First-principles data

We ran r²SCAN+rVV10 on C₈H₂₀N₄P₂S₂ (No. 14) and found that its nitrogen 2p occupation number per atom is 3.5, its N 2p-band center vs. VBM (occupied states) is -5.16 eV, its sulfur 3p occupation number per atom is 4.7 and its S 3p-band center vs. VBM (occupied states) is -1.47 eV.
We ran r²SCAN+rVV10 on C₂₂H₂₆Br₂CuN₂O₄ (No. 2) and found that its carbon 2p occupation number per atom is 2.8, its C 2p-band center vs. VBM (occupied states) is -5.11 eV, its oxygen 2p occupation number per atom is 4.6, its O 2p-band center vs. VBM (occupied states) is -4.92 eV, its bromine 4p occupation number per atom is 5.0 and its Br 4p-band center vs. VBM (occupied states) is -3.08 eV.
We ran r2SCAN meta-GGA on La₄GeSi₃ (No. 25) and found that its lanthanum 5d occupation number per atom is 2.2, its occupied La 5d band center relative to the Fermi level is -1.95 eV, its lanthanum 4f occupation number per atom is 0.1, its occupied La 4f band center relative to the Fermi level is -1.70 eV, its germanium 4s occupation number per atom is 1.3 and its occupied Ge 4s band center relative to the Fermi level is -8.67 eV.
When CsBeScTe₃ (No. 63) is calculated with r²SCAN+rVV10, the cesium 5p occupation number per atom is 6.0, the Cs 5p-band center vs. VBM (occupied states) is -8.94 eV, the scandium 3d occupation number per atom is 1.7, the Sc 3d-band center vs. VBM (occupied states) is -2.38 eV, the tellurium 5s occupation number per atom is 1.7 and the Te 5s-band center vs. VBM (occupied states) is -10.88 eV.
When Pu₂H₃Cl (No. 164) is calculated with r2SCAN meta-GGA, the plutonium 6d occupation number per atom is 1.7, the occupied Pu 6d band center relative to the Fermi level is -4.81 eV, the plutonium 5f occupation number per atom is 5.7, the occupied Pu 5f band center relative to the Fermi level is -0.86 eV, the hydrogen 1s occupation number per atom is 1.0 and the occupied H 1s band center relative to the Fermi level is -5.26 eV.
When AgPdCl₂F₄ (No. 2) is calculated with r2SCAN meta-GGA, the silver 4d occupation number per atom is 9.4, the occupied Ag 4d band center relative to the Fermi level is -2.80 eV, the palladium 4d occupation number per atom is 7.8, the occupied Pd 4d band center relative to the Fermi level is -3.99 eV, the chlorine 3p occupation number per atom is 5.2 and the occupied Cl 3p band center relative to the Fermi level is -2.56 eV.
We ran r2SCAN meta-GGA on Tl₂Mg₂Mo₃O₁₂ (No. 198) and found that its oxygen 2p occupation number per atom is 4.8 and its O 2p-band center vs. VBM (occupied states) is -1.74 eV.
We ran r2SCAN meta-GGA on KAcCr₂O₈ (No. 164) and found that its potassium 3p occupation number per atom is 6.0, its K 3p-band center vs. VBM (occupied states) is -10.85 eV, its chromium 3d occupation number per atom is 3.9, its Cr 3d-band center vs. VBM (occupied states) is -3.31 eV, its actinium 6d occupation number per atom is 0.9 and its Ac 6d-band center vs. VBM (occupied states) is -2.48 eV.